With PBEsol+SOC, we obtain for the (001) surface of TlAt in Fm-3m (3.5 Å film) a surface energy of 0.1 J/m².

With r2SCAN, we obtain for a (0001) slab of Ti6Ta2Mo in P-3, trigonal (11.2 Å slab) (remark: doubtful: it includes the strain energy of another functional's geometry) a surface energy of 2.3 J/m².

With MS1, we obtain for a (10-10) slab of RbKNaSb in P-3m1, trigonal (9.7 Å slab) (remark: doubtful: it includes the strain energy of another functional's geometry) a surface energy of 0.4 J/m².

Calculations on a (11-20) slab of VMo2C2 in R-3m, rhombohedral (7.4 Å slab) with LDA (remark: doubtful: it includes the strain energy of another functional's geometry) yield a surface energy of 3.5 J/m².

Calculations on the (110) surface of Mg3HfNi4 in P4/mmm (8.7 Å film) with PBEsol yield a surface energy of 1.5 J/m².

With HSE06, we obtain for a (110) slab of vacancy-ordered double perovskite Rb2PdBr6 (14.6 Å slab) a surface energy of 0.1 J/m².

Calculations on a (001) slab of Mg2NF in I41/amd, tetragonal (5.0 Å slab) with WC (remark: doubtful: it includes the strain energy of another functional's geometry) yield a surface energy of 0.9 J/m².

With r2SCAN, we obtain for a (10-10) slab of NiNbP2 in P63/mmc, hexagonal (11.6 Å slab) a surface energy of 1.9 J/m².

Calculations on a (010) slab of TlFeBr3 in Pnma, orthorhombic (7.6 Å slab) with PBEsol yield a surface energy of 0.1 J/m².

Calculations on the (11-20) surface of IrCo3 in P-6m2 (6.4 Å film) with MACE-MPA-0 (machine-learned potential) yield a surface energy of 2.5 J/m².

With HSE06, we obtain for the (100) surface of Zr2WGe2 in P4/mbm (13.6 Å film) (remark: doubtful: it includes the strain energy of another functional's geometry) a surface energy of 2.5 J/m².

With SevenNet-l3i5 (machine-learned potential), we obtain for a (100) slab of CsHO in Pnma, orthorhombic (6.6 Å slab) a surface energy of 0.1 J/m².

Calculations on a (11-20) slab of 2H-YCuO2 in P63/mmc, hexagonal (5.3 Å slab) with LDA (remark: doubtful: it includes the strain energy of another functional's geometry) yield a surface energy of 1.3 J/m².

Calculations on a (10-10) slab of ZrNi2Sn in P63/mmc, hexagonal (11.0 Å slab) with r2SCAN+rVV10 (remark: doubtful: it includes the strain energy of another functional's geometry) yield a surface energy of 2.5 J/m².

In experiments on SiO2 (amorphous), the mean surface energy is 0.26 J/m² (siloxane (Si-O-Si) surface). With PBEsol, we obtain for a (001) slab of low cristobalite (SiO2) (7.0 Å slab) a surface energy of 2.1 J/m².

With MS2, we obtain for the (11-20) surface of ScInSe2 in R-3m (7.7 Å film) (remark: doubtful: it includes the strain energy of another functional's geometry) a surface energy of 0.6 J/m².